Computed values

Q: What does r2SCAN+SOC give for V₃WRu₂ (P4/mmm)?
A: The density of states within about 0.2 eV of the Fermi level is 0.935 states/eV per atom.

Q: What does DFT (PBEsol) give for Ga₂C (P6₃/mmc)?
A: The lowest optical phonon at the zone centre (negative if imaginary) is 62.61 cm⁻¹.

Q: What does DFT-LDA give for TaIrPtNi (I4̄m2)?
A: The calculated band gap is 0.00 eV.

Task: estimate the vdW-DF-C09 result for ordered MgS₀.₂₅Te₀.₇₅ (Amm2).
Answer: volume 31.0 Å³/atom